First-principles data

compound & case & functional & remark & ¹⁴N NQCC [MHz] \\
\hline
aluminum nitride & Pt_Al defect, charge -2, spin 1/2, about C1 symmetry, nucleus: N with 4 Al at 1.88 to 1.91 Å, 3.21 Å from the atom with the most spin & PBEsol on HSE06 geometries & the sign means little, as η is near 1 & 0.15 \\